DFT results

formula, space group, case, lab value, theory, remark, highest zone-center phonon frequency [cm⁻¹]
tetragonal AuZn₂, I4/mmm, -, -, DFT-PBEsol, without LO-TO splitting, 177
rhombohedral Zn₅SeTe₄, R3m, -, -, MACE-MPA-0 (machine-learned potential), without LO-TO splitting, 203
Ti₂CSn MAX phase, -, -, -, PET-MAD-S 1.6 (machine-learned potential), without LO-TO splitting, 567
MgBr₂, -, two-dimensional (2D) nanosheet, -, PW91, without LO-TO splitting, 324
tetragonal Pb₂TiSnO₆, I4/m, -, -, MACE-MPA-0 (machine-learned potential), without LO-TO splitting, 714
tetragonal TiTaRuAl, P4mm, -, -, PET-OMat-S (machine-learned potential), without LO-TO splitting, 295
hexagonal TaNbP₂, P6̄m2, at a pressure of 8 GPa, -, PET-OMAD-S (machine-learned potential), without LO-TO splitting, 422
AlB2-type TaB2, P6/mmm, -, -, WC, without LO-TO splitting, 803
L10 FePt, -, -, -, EAM (force field), without LO-TO splitting, 232
rhombohedral CdCl₂, R3̄m, -1% equibiaxial strain in (0001), -, PBE+D3(BJ), without LO-TO splitting, 225
Sn3PbO4, -, "sheet, +1.6% uniaxial strain in its plane, at right angles to a shortest lattice vector", -, PET-MAD-S 1.6 (machine-learned potential), without LO-TO splitting, 534
Fe5Mn3Pt2, R-3m, -, -, PET-OMat-S (machine-learned potential), without LO-TO splitting, 267
hexagonal CaHgOS, P6₃mc, +0.8% equibiaxial strain in (0001), -, DFT-PBEsol, without LO-TO splitting, 508
hexagonal Sc₂GaAlO₆, P6̄m2, -, -, MACE-MPA-0 (machine-learned potential), without LO-TO splitting, 709
rock-salt SrS, -, -, zone-centre TO phonon = 185 cm⁻¹, PET-OMat-S (machine-learned potential), without LO-TO splitting, 172
rhombohedral Zr₄Ti₂NbN₇, R3̄m, -, -, MACE-MPA-0 (machine-learned potential), without LO-TO splitting, 498
orthorhombic FeSbAs, Pmn2₁, +0.5% equibiaxial strain in (001), -, PET-OMAD-S (machine-learned potential), without LO-TO splitting, 304
monoclinic Hf₂GeSiO₈, C2, -, -, MACE-MPA-0 (machine-learned potential), without LO-TO splitting, 977
orthorhombic ZrVN₂, Pmm2, -, -, PET-OMat-S (machine-learned potential), without LO-TO splitting, 572
WSSe, -, "sheet, -2.4% biaxial strain in its plane", -, GFN1-xTB (tight binding), without LO-TO splitting, 434
InAlO₃, -, two-dimensional (2D) nanosheet, -, DFT-PBEsol, without LO-TO splitting, 664
orthorhombic FePt₂Ni₉, Cmmm, -, -, SevenNet-0 (machine-learned potential), without LO-TO splitting, 252
tetragonal Ge₃Si, P4̄m2, "uniaxial ε_[001] = +2%, ε⊥ = 0", -, GFN1-xTB (tight binding), without LO-TO splitting, 306
monoclinic Fe₂PtPdNi₈, Pm, -, -, SevenNet-l3i5 (machine-learned potential), without LO-TO splitting, 272